Relaxed structures from a DFT study of O on P's site next to interstitial H in GaP (F-43m)

They can include metastable forms, forms that only their symmetry keeps from distorting, and reference structures, such as a clean host or a free molecule. Many lattices were held, and may come from another functional. Learned potentials proposed many of the starting structures, and made any amorphous part.

A supercell with the defect (32 Ga, 1 H, 1 O and 31 P atoms, charge +2), relaxed in r2SCAN:
65
Lattice="0 0 10.9039 0 10.9039 0 -10.9039 0 0" pbc="T T T"
Ga -0.003 0 -0.001
P -4.055 1.323 1.32
P -6.858 4.13 1.314
P -1.35 4.056 1.349
P -4.129 6.83 1.342
P -9.559 1.363 1.377
P -9.526 6.817 1.376
P -6.818 9.525 1.375
P -1.363 9.557 1.379
Ga -5.752 2.436 2.373
Ga -2.486 5.702 2.483
Ga -10.876 8.207 2.717
Ga -8.207 10.879 2.714
Ga -0.001 2.723 2.755
Ga -8.184 5.46 2.754
Ga -5.462 8.18 2.751
Ga -2.725 10.9 2.757
P -6.814 1.356 4.116
P -1.43 1.429 4.107
P -9.54 4.089 4.09
P -6.744 6.744 4.108
P -1.337 6.834 4.122
P -9.535 9.542 4.117
P -4.088 9.536 4.09
H -4.847 3.309 4.561
O -4.171 3.986 4.737
Ga -0.026 0.03 5.459
Ga -8.201 2.743 5.461
Ga -10.874 5.448 5.46
Ga -8.143 8.149 5.456
Ga -2.725 8.206 5.459
Ga -5.429 10.88 5.463
Ga -2.747 2.769 5.573
Ga -5.399 5.422 5.569
P -9.541 1.364 6.813
P -4.108 1.352 6.844
P -6.822 4.064 6.842
P -1.354 4.131 6.835
P -9.533 6.82 6.816
P -4.041 6.819 6.833
P -6.813 9.541 6.812
P -1.357 9.547 6.819
Ga -5.474 2.702 8.205
Ga -0.007 2.715 8.171
Ga -8.185 5.46 8.179
Ga -2.701 5.474 8.215
Ga -10.894 8.188 8.177
Ga -5.459 8.172 8.165
Ga -8.19 10.895 8.173
Ga -2.715 10.897 8.186
P -1.362 1.363 9.542
P -9.557 4.093 9.525
P -4.092 4.089 9.519
P -6.822 6.822 9.533
P -9.542 9.542 9.545
P -4.089 9.526 9.526
P -6.834 1.344 9.554
P -1.345 6.833 9.561
Ga -8.231 2.707 10.874
Ga -2.739 2.739 10.86
Ga -5.448 5.448 10.851
Ga -10.879 5.469 10.898
Ga -8.183 8.181 10.9
Ga -2.71 8.207 10.898
Ga -5.474 10.856 10.874

A supercell with the defect (32 Ga, 1 H, 1 O and 31 P atoms, charge +2), relaxed in HSE06:
65
Lattice="0 0 10.9039 0 10.9039 0 -10.9039 0 0" pbc="T T T"
Ga -0.001 0 -0.001
P -4.054 1.323 1.318
P -6.859 4.132 1.312
P -1.348 4.055 1.347
P -4.13 6.834 1.34
P -9.557 1.364 1.377
P -9.526 6.817 1.376
P -6.816 9.525 1.375
P -1.363 9.558 1.378
Ga -5.76 2.429 2.364
Ga -2.473 5.715 2.468
Ga -10.874 8.21 2.717
Ga -8.204 10.879 2.715
Ga 0.001 2.722 2.756
Ga -8.183 5.461 2.755
Ga -5.461 8.18 2.753
Ga -2.723 10.902 2.758
P -6.815 1.357 4.115
P -1.429 1.431 4.109
P -9.54 4.09 4.09
P -6.743 6.743 4.111
P -1.335 6.839 4.12
P -9.534 9.543 4.116
P -4.088 9.538 4.09
H -4.861 3.29 4.594
O -4.185 3.967 4.747
Ga -0.024 0.029 5.458
Ga -8.2 2.744 5.462
Ga -10.876 5.448 5.459
Ga -8.145 8.149 5.457
Ga -2.726 8.207 5.459
Ga -5.43 10.88 5.464
Ga -2.749 2.77 5.573
Ga -5.398 5.417 5.569
P -9.541 1.364 6.813
P -4.107 1.352 6.844
P -6.822 4.064 6.843
P -1.355 4.131 6.834
P -9.536 6.82 6.815
P -4.041 6.818 6.832
P -6.814 9.541 6.812
P -1.357 9.548 6.818
Ga -5.473 2.701 8.206
Ga -0.006 2.716 8.17
Ga -8.185 5.461 8.178
Ga -2.701 5.475 8.215
Ga -10.895 8.188 8.178
Ga -5.459 8.172 8.164
Ga -8.188 10.896 8.175
Ga -2.714 10.898 8.185
P -1.361 1.363 9.541
P -9.557 4.093 9.522
P -4.091 4.09 9.518
P -6.822 6.823 9.533
P -9.542 9.543 9.545
P -4.088 9.526 9.522
P -6.833 1.345 9.556
P -1.346 6.834 9.563
Ga -8.231 2.71 10.873
Ga -2.738 2.739 10.859
Ga -5.447 5.449 10.851
Ga -10.877 5.467 10.897
Ga -8.182 8.181 10.901
Ga -2.712 8.21 10.897
Ga -5.47 10.854 10.873

A supercell with the defect (32 Ga, 1 H, 1 O and 31 P atoms, charge +2), relaxed in PBEsol:
65
Lattice="0 0 10.9039 0 10.9039 0 -10.9039 0 0" pbc="T T T"
P -4.051 1.323 1.317
P -6.861 4.139 1.308
P -1.344 4.054 1.344
P -4.132 6.839 1.335
P -9.556 1.365 1.377
P -9.524 6.82 1.372
P -6.815 9.527 1.375
P -1.362 9.56 1.377
Ga -5.745 2.448 2.374
Ga -2.471 5.72 2.463
Ga -10.871 8.213 2.713
Ga -8.199 10.885 2.713
Ga -2.723 -0.001 2.757
Ga -10.903 2.723 2.756
Ga -8.183 5.465 2.753
Ga -5.462 8.18 2.753
P -6.809 1.36 4.118
P -1.428 1.43 4.108
P -9.538 4.09 4.089
P -6.743 6.744 4.111
P -1.329 6.842 4.119
P -9.53 9.546 4.116
P -4.087 9.537 4.089
H -4.902 3.248 4.628
O -4.209 3.942 4.747
Ga -0.023 0.031 5.457
Ga -8.2 2.744 5.463
Ga -10.876 5.446 5.457
Ga -8.144 8.148 5.456
Ga -2.723 8.208 5.456
Ga -5.429 10.879 5.464
Ga -2.755 2.765 5.573
Ga -5.4 5.41 5.568
P -9.54 1.364 6.813
P -6.827 4.064 6.85
P -1.357 4.131 6.832
P -9.537 6.82 6.815
P -4.038 6.818 6.828
P -6.815 9.541 6.812
P -1.354 9.548 6.817
P -4.108 1.346 6.851
Ga -5.474 2.701 8.207
Ga -0.007 2.716 8.168
Ga -8.188 5.463 8.18
Ga -2.701 5.475 8.214
Ga -10.895 8.188 8.177
Ga -5.457 8.172 8.159
Ga -8.188 10.896 8.174
Ga -2.712 10.895 8.188
P -1.36 1.363 9.541
P -9.558 4.094 9.523
P -4.091 4.09 9.517
P -6.822 6.826 9.529
P -9.541 9.543 9.544
P -4.089 9.526 9.523
P -6.834 1.344 9.556
P -1.345 6.834 9.561
Ga -5.448 5.452 10.846
Ga 0 0.002 10.903
Ga -8.229 2.71 10.875
Ga -2.737 2.74 10.857
Ga -10.878 5.47 10.897
Ga -8.18 8.184 10.899
Ga -2.709 8.21 10.897
Ga -5.47 10.858 10.875

A supercell with the defect (32 Ga, 1 H, 1 O and 31 P atoms, charge +2), relaxed in RPBE:
65
Lattice="0 0 10.9039 0 10.9039 0 -10.9039 0 0" pbc="T T T"
Ga -10.888 5.464 0.004
Ga -8.186 8.182 0.001
Ga -2.715 8.201 0.004
Ga -0.003 10.902 0.003
P -4.047 1.32 1.323
P -6.86 4.141 1.312
P -4.138 6.825 1.348
P -9.556 1.362 1.378
P -1.356 4.047 1.36
P -9.531 6.816 1.378
P -6.818 9.528 1.377
P -1.365 9.554 1.383
Ga -5.742 2.449 2.372
Ga -2.518 5.673 2.513
Ga -10.884 8.201 2.722
Ga -8.2 10.886 2.719
Ga -10.901 2.718 2.756
Ga -8.188 5.463 2.756
Ga -5.466 8.182 2.752
Ga -2.724 10.897 2.764
P -6.807 1.362 4.119
P -1.422 1.423 4.109
P -9.54 4.088 4.091
P -6.751 6.75 4.108
P -1.342 6.828 4.129
P -9.535 9.542 4.117
P -4.087 9.53 4.094
H -4.838 3.315 4.502
O -4.154 4 4.652
Ga -0.021 0.027 5.46
Ga -8.197 2.744 5.462
Ga -10.874 5.447 5.463
Ga -8.147 8.153 5.457
Ga -2.723 8.205 5.466
Ga -5.428 10.88 5.463
Ga -2.737 2.767 5.561
Ga -5.404 5.432 5.555
P -9.538 1.364 6.815
P -4.106 1.356 6.839
P -6.817 4.067 6.839
P -1.354 4.131 6.836
P -9.535 6.822 6.818
P -4.042 6.818 6.835
P -6.814 9.543 6.813
P -1.353 9.547 6.823
Ga -5.473 2.702 8.203
Ga -0.006 2.714 8.172
Ga -8.184 5.461 8.179
Ga -2.703 5.472 8.218
Ga -10.896 8.185 8.183
Ga -5.461 8.173 8.166
Ga -8.188 10.896 8.177
Ga -2.715 10.9 8.186
P -1.36 1.361 9.544
P -9.56 4.095 9.527
P -4.092 4.087 9.52
P -6.825 6.826 9.535
P -9.542 9.543 9.548
P -4.087 9.524 9.527
P -6.832 1.346 9.556
P -1.348 6.83 9.567
Ga -5.449 5.45 10.848
Ga -8.229 2.711 10.876
Ga -2.737 2.737 10.862
Ga -5.469 10.857 10.876
